| crystal | space group | case | theory | ΔH relative to P6222 [meV/atom] |
|---|---|---|---|---|
| GeO2 | Fm-3m, #225 | at p = 6 GPa | rigid-ion Morse (force field) | 430.6 |
| alpha-quartz-type CO2 | - | at p = 9 GPa | r2SCAN meta-GGA | -225.8 |